formula; case; method; remark; segregation energy from the same sort of site in bulk CuAl₂ (negative if bound) at the most stable site [eV]
Ti substituting for Cu at the Σ5 (310)[001] symmetric tilt grain boundary in θ-CuAl2; boundary loaded with 1.1 solute atoms per nm²; DFT-PBEsol; "not checked against measurements; may include another fault beside the boundary; a lower, rearranged form isn't counted"; -0.24